| Compound | Space group | Functional | Bulk modulus [GPa] |
|---|---|---|---|
| CsK2As | Fm-3m | r2SCAN+rVV10 | 18 |